Computed values

DFT (PBEsol) gives a Zn2SnAs3(010) slab (Cc) (18.3 Å thin film) a surface formation energy of 0.70 J/m².